Computed values

* Si(100)-(2×1), with one F on each dimer atom, surface Si atom (bonded to F and 2 Si, and to C of the adsorbate; 1.4 Å below the adsorbate-free surface's top heavy atom) beside reacted CoCp(CO)2 (inserted into a surface Si-Si bond), coverage 0.85 per nm²: HSE06 ΔSCF on r²SCAN+rVV10 geometries (remark: its lab check passed, but had no case like this; other products may be lower) Si 2p3/2 XPS binding energy referred to the vacuum level of the surface before adsorption and calibrated to a single measured peak 106.76 eV, XPS chemical shift of Si 2p3/2 from the substrate component 1.04 eV
* bare AlN(10-10) surface, Si atom (bonded to 2 N and 2 C) of intact adsorbed SiMe2(NMe2)2, coverage 1.08 per nm²: HSE06 ΔSCF on r²SCAN+rVV10 geometries (remark: its lab check passed, but had no case like this; at best metastable, as a reacted form is lower) Si 2p3/2 XPS binding energy referred to the vacuum level of the surface before adsorption and calibrated to a single measured peak 107.57 eV
* clean C54 TiSi<sub>2</sub>(001) surface, surface Si atom (bonded to Si and 3 Ti, and to C of the adsorbate; 0.1 Å above the adsorbate-free surface's top heavy atom) beside intact adsorbed CO, coverage 0.64 per nm²: PBEsol ΔSCF on r²SCAN+rVV10 geometries (remark: its lab check passed, but had no case like this; the thin slab distorts; the surface is metastable, as it has a lower form) silicon 2p3/2 electron binding energy below the Fermi level after calibration against a single experimental peak 99.42 eV, XPS chemical shift of Si 2p3/2 from the substrate component 0.26 eV
* Co(0001) (clean surface), Si atom (in Cl2Si; bonded to 2 Cl, and to 2 Co of the surface) of reacted SiH2Cl2 (split into Cl2Si (on Co) and 2 × H (on Co)), coverage 1.19 per nm²: PBEsol ΔSCF on r²SCAN+rVV10 geometries (remark: its lab check passed, but had no case like this; other products may be lower) silicon 2p3/2 electron binding energy below the Fermi level after calibration against a single experimental peak 100.47 eV
* dried amorphous SiO2, with strained, exposed Si and 1.4 free OH per nm², Si atom (in HI2Si; bonded to H and 2 I, and to O of the surface) of reacted SiH2I2 (split into HI2Si (on O) and H (on Si)), coverage 0.69 per nm²: HSE06 ΔSCF on r²SCAN+rVV10 geometries (remark: its lab check passed, but had no case like this; one small patch, and a learned potential made the glass; the surface is metastable, as it has a lower form; other products may be lower) Si 2p3/2 XPS binding energy referred to the vacuum level of the surface before adsorption and calibrated to a single measured peak 108.00 eV, XPS chemical shift of Si 2p3/2 from the substrate component -0.85 eV
* clean (010) face of orthorhombic NiSi (Pnma, shortest axis b), Si atom (in Cl3Si; bonded to 3 Cl, and to Si of the surface) of reacted SiCl4 (split into Cl3Si (on Ni and Si) and Cl (on Si)), coverage 0.89 per nm²: RPBE ΔSCF on r²SCAN+rVV10 geometries (remark: its lab check passed, but had no case like this; the thin slab distorts; the surface is metastable, as it has a lower form; other products may be lower) silicon 2p3/2 electron binding energy below the Fermi level after calibration against a single experimental peak 101.85 eV, XPS chemical shift of Si 2p3/2 from the substrate component 2.17 eV
* bare CoSi2(111), ending in a Si-Co-Si trilayer, surface Si atom (bonded to 3 Co and 3 Si, and to O of the adsorbate; 0.1 Å below the adsorbate-free surface's top heavy atom) beside intact adsorbed SiMe3(OH), coverage 0.91 per nm²: r²SCAN ΔSCF on r²SCAN+rVV10 geometries (remark: its lab check passed, but had no case like this) silicon 2p3/2 electron binding energy below the Fermi level after calibration against a single experimental peak 99.70 eV, XPS chemical shift of Si 2p3/2 from the substrate component 0.31 eV, initial-state part of BE(Si 2p3/2) − BE(substrate Si 2p3/2) 0.36 eV, relaxation contribution to the Si 2p3/2 chemical shift with respect to the substrate peak -0.05 eV
* bare RuAl(110) surface, Si atom (in SiH2; bonded to 2 H, and to 2 Ru of the surface) of reacted SiH4 (split into SiH2 (on Ru) and 2 × H (on Ru)), coverage 1.00 per nm²: r²SCAN ΔSCF on r²SCAN+rVV10 geometries (remark: its lab check passed, but had no case like this; other products may be lower) silicon 2p3/2 electron binding energy below the Fermi level after calibration against a single experimental peak 98.72 eV